{"compound": "β-trisilicon tetranitride", "space_group": "P63/m", "system": "Mg(Si)–Si(N) complex, charge -2, spin 1/2, on the N site with 3 Si at a mean 1.74 Å, about Cs symmetry, nucleus: Si with 4 N at 1.75 to 1.76 Å, 2.83 Å from the atom with the most spin", "method": "HSE06", "remark": "the isotropic part lacks core polarization", "isotropic HFCC of ²⁹Si [MHz]": 10.3, "b(²⁹Si) (A∥ = a + 2b) [MHz]": -1.30}
{"compound": "diamond cubic Si", "space_group": "Fd-3m", "system": "Au on Si's site next to interstitial Na, charge -1, spin 1/2, about C1 symmetry, nucleus: Si with 4 Si at 2.36 to 2.37 Å, 3.84 Å from the atom with the most spin", "method": "PBEsol on HSE06 geometries", "remark": "the isotropic part lacks core polarization", "isotropic HFCC of ²⁹Si [MHz]": -26.9, "b(²⁹Si) (A∥ = a + 2b) [MHz]": -3.90}
{"compound": "4H-carborundum", "system": "Mg(Si)–F(i) complex, 4H polytype, charge +1, spin 1, on the quasi-cubic site of Si, about Cs symmetry, nucleus: Si with 4 C at 1.85 to 1.89 Å, 1.85 Å from the atom with the most spin, mean of 2 alike, the higher in isotropic coupling's size of 2 such", "method": "r²SCAN on HSE06 geometries", "remark": "the isotropic part lacks core polarization", "isotropic HFCC of ²⁹Si [MHz]": 13.0, "b(²⁹Si) (A∥ = a + 2b) [MHz]": -0.28}
{"compound": "α-quartz silicon(IV) oxide", "space_group": "P3221", "system": "C(O)–K(i) complex, charge +1, spin 1, about C1 symmetry, nucleus: Si with 4 O at 1.61 to 1.62 Å, 4.32 Å from the atom with the most spin", "method": "r²SCAN on HSE06 geometries", "remark": "the isotropic part lacks core polarization", "isotropic HFCC of ²⁹Si [MHz]": -4.27, "b(²⁹Si) (A∥ = a + 2b) [MHz]": -0.47}
{"compound": "zincblende SiGe", "system": "Co(i) defect, an ordered alloy, charge +1, spin 1, about Td symmetry, nucleus: Si with 4 Ge at 2.40 to 2.44 Å and 1 Co at 2.45 Å, 2.45 Å from the atom with the most spin, mean of 4 alike", "method": "HSE06", "remark": "the isotropic part lacks core polarization", "isotropic HFCC of ²⁹Si [MHz]": -5.58, "b(²⁹Si) (A∥ = a + 2b) [MHz]": 0.70}
{"compound": "hafnon (hafnium(IV) silicate)", "system": "P(Si)–Y(Hf) complex, charge -1, spin 1/2, about C1 symmetry, nucleus: Si with 4 O at 1.62 to 1.63 Å, 5.47 Å from the atom with the most spin", "method": "HSE06", "remark": "this charge is never the stable one; the isotropic part lacks core polarization", "isotropic HFCC of ²⁹Si [MHz]": -1.88, "b(²⁹Si) (A∥ = a + 2b) [MHz]": -0.23}
{"compound": "sinoite (disilicon dinitride oxide)", "system": "Co(Si) defect, charge -1, spin 2, about C1 symmetry, nucleus: Si with 1 O at 1.63 Å and 3 N at 1.68 to 1.73 Å, 3.01 Å from the atom with the most spin", "method": "r²SCAN on HSE06 geometries", "remark": "the isotropic part lacks core polarization", "isotropic HFCC of ²⁹Si [MHz]": 2.83, "b(²⁹Si) (A∥ = a + 2b) [MHz]": -0.32}
{"compound": "rutile GeO2", "space_group": "P42/mnm", "system": "Ga on Ge's site next to Si on Ge's site, charge 0, spin 1/2, about Cs symmetry, nucleus: Si with 6 O at 1.74 to 1.84 Å, part of the defect, 1.84 Å from the atom with the most spin", "method": "PBEsol on HSE06 geometries", "remark": "the isotropic part lacks core polarization", "isotropic HFCC of ²⁹Si [MHz]": 13.2, "b(²⁹Si) (A∥ = a + 2b) [MHz]": -0.18}
{"compound": "zirconium(IV) silicate", "space_group": "I41/amd", "system": "F(O)–N(O) complex, charge -1, spin 1/2, about Cs symmetry, nucleus: Si with 4 O at 1.61 to 1.63 Å, 3.67 Å from the atom with the most spin, mean of 2 alike", "method": "r²SCAN on HSE06 geometries", "remark": "this charge is never the stable one; the isotropic part lacks core polarization", "isotropic HFCC of ²⁹Si [MHz]": -1.00, "b(²⁹Si) (A∥ = a + 2b) [MHz]": -0.70}